Simulation summary

According to r2SCAN+U, Al<sub>3</sub>Cr<sub>2</sub>O<sub>12</sub>Y<sub>3</sub> (Ia-3d) has an opposite-spin valence band edge below the VBM of 1.39 eV and an absolute difference between majority- and minority-spin CBM energies of 0.40 eV.
According to r2SCAN+U, CeCsI<sub>4</sub> (C2/c) has an opposite-spin valence band edge below the VBM of 0.01 eV and an absolute difference between majority- and minority-spin CBM energies of 0.32 eV.
At the r2SCAN+U level, NaTl2NpBr6 (P21/c) shows an opposite-spin valence band edge below the VBM of 1.08 eV and an absolute difference between majority- and minority-spin CBM energies of 0.51 eV.
At the r2SCAN meta-GGA level, EuNaO<sub>4</sub>Si (Pnma) shows an opposite-spin valence band edge below the VBM of 0.55 eV and an absolute difference between majority- and minority-spin CBM energies of 3.77 eV.
According to r2SCAN+U, Ba<sub>2</sub>CuF<sub>14</sub>MgMn<sub>2</sub> (P-1) has an opposite-spin valence band edge below the VBM of 1.42 eV and an absolute difference between majority- and minority-spin CBM energies of 2.02 eV.
According to r2SCAN+rVV10, C<sub>10</sub>H<sub>10</sub>CuN<sub>4</sub>O<sub>6</sub> (P2<sub>1</sub>/c) has an opposite-spin valence band edge below the VBM of 0.19 eV and an absolute difference between majority- and minority-spin CBM energies of 0.21 eV.
According to r2SCAN+U, Ca<sub>2</sub>O<sub>6</sub>ScW (P2<sub>1</sub>/c) has an opposite-spin valence band edge below the VBM of 2.65 eV and an absolute difference between majority- and minority-spin CBM energies of 0.35 eV.
According to r2SCAN+U, SrAg2MnV2O8 (C2/c) has an opposite-spin valence band edge below the VBM of 0.64 eV and an absolute difference between majority- and minority-spin CBM energies of 0.05 eV.